First-principles data

According to transition-state theory on r2SCAN+rVV10, the etch step (*Si)2(*SiF)SnF + HF(g) → (*Si)(*SiF)SnF2 + *SiH (HF breaking the Sn-Si back bond; Sn in place of the reacting Si atom) on Si(100)-(2×1), with one F on each dimer atom (1.18 nm² cell) (remark: this method missed its lab check on barriers) has a log₁₀ of the barrier-crossing rate (s⁻¹ per free site) from the gas phase at 250 °C and 1 Torr of -5.4, a log₁₀ of the barrier-crossing rate (s⁻¹ per free site) from the gas phase at 600 °C and 1 Torr of -2.0, a log₁₀[k(25 °C)/s⁻¹] for reaction from the adsorbed complex of -12.2, a log₁₀[k(250 °C)/s⁻¹] for reaction from the adsorbed complex of -1.4 and a log₁₀[k(600 °C)/s⁻¹] for reaction from the adsorbed complex of 4.4. According to transition-state theory on RPBE//r2SCAN+rVV10, the etch step (*O)2Si(OH)2 + SF4(g) → (*O)2SiF(OH) + SF3(OH)(g) (SF4 replacing OH) on α-quartz SiO2(0001) with 9.7 geminal silanols per nm² (1.44 nm² cell) (remark: r2SCAN+rVV10 missed its lab check on barriers) has a log10 r (r in s⁻¹ per free site) from the gas phase at 1 Torr, 25 °C of -23.9, a log10 r (r in s⁻¹ per free site) from the gas phase at 1 Torr, 250 °C of -13.5 and a log10 r (r in s⁻¹ per free site) from the gas phase at 1 Torr, 600 °C of -7.9.